Calculated properties

Calculations on LaTiNi₂Zn (I4̄m2) with r2SCAN yield a density of 7.087 g/cm³, a mean distance to the nearest neighbour of 2.598 Å, a lattice constant a of 3.943 Å, a lattice constant c of 11.14 Å and a mean distance from the Ni site to its 5 nearest neighbours of 2.501 Å.

Calculations on Y₃LuB₄ (Cm) with r2SCAN yield a density of 5.591 g/cm³, a mean distance to the nearest neighbour of 2.150 Å, a lattice constant a of 7.066 Å, a lattice constant b of 6.366 Å, a lattice constant c of 6.643 Å and a β of the conventional cell of 105.4 °.

Calculations on AuInTe₂ (P4̄m2) with r2SCAN yield a density of 7.060 g/cm³, a mean distance to the nearest neighbour of 2.761 Å, a lattice constant a of 4.557 Å, a lattice constant c of 6.421 Å and a mean distance from the Au site to its 4 nearest neighbours of 2.733 Å.

With r2SCAN, we obtain for CdMg₃Se₂STe (Cm) a density of 3.782 g/cm³, a mean distance to the nearest neighbour of 2.558 Å, a lattice constant a of 8.532 Å, a lattice constant b of 8.553 Å, a lattice constant c of 6.052 Å and a β of the conventional cell of 90.18 °.

With PBEsol, we obtain for DyCuP₂ (I4̄m2) a density of 7.012 g/cm³, a mean distance to the nearest neighbour of 2.408 Å, a lattice constant a of 3.822 Å, a lattice constant c of 9.340 Å and a mean distance from the Dy site to its 12 nearest neighbours of 2.953 Å.

With r2SCAN, we obtain for Co₂Ni₂Ga₃Hg (Fmmm) a density of 10.38 g/cm³, a mean distance to the nearest neighbour of 2.553 Å, a lattice constant a of 6.052 Å, a lattice constant b of 8.226 Å, a lattice constant c of 8.291 Å and a mean distance from Ga to its 8 nearest neighbours of 2.560 Å.

Calculations on MnFeIr₂ (I4̄m2) with r2SCAN yield a density of 15.20 g/cm³, a mean distance to the nearest neighbour of 2.628 Å, a lattice constant a of 3.717 Å, a lattice constant c of 7.831 Å and a mean distance from the Mn site to its 12 nearest neighbours of 2.676 Å.

Calculations on Sn₃SbO₄F₃ (R3) with r2SCAN yield a density of 5.049 g/cm³, a mean distance to the nearest neighbour of 2.009 Å, a lattice constant a of 13.18 Å, a lattice constant c of 3.928 Å and a mean distance from the Sb site to its 4 nearest neighbours of 1.923 Å.